Computed values

rev-vdW-DF2 predicts that the band of the O-H stretch of hydrogen-bonded OH bonded to Si (the higher in wavenumber of 2 such; one mode per cell) at the reacting site after the step O-HfCl3* + HCOOH → O-HfCl2(O2CH)* + HCl (earlier: HfCl4 binds at O-H and loses Cl as HCl) on α-cristobalite SiO2(101) with 4.9 single silanols per nm² (1.6 nm² cell) (remark: such values missed their lab check in r2SCAN+rVV10; the product may have lower forms) has a harmonic frequency of 3551 cm-1.

r²SCAN+rVV10 predicts that the band of the skeletal bend at C bonded to Co, O and three Ru (one mode per cell) at the reacting site after the step CoCp(CO)2 → Co(C5H5)(CO)* + CO* on clean (0001) surface of ruthenium (slab model with a cell area of 1.0 nm²) (remark: such values missed their lab check in r2SCAN+rVV10; the product may have lower forms) has a harmonic frequency of 330 cm-1 and a harmonic band position after H → D exchange of 327 cm-1.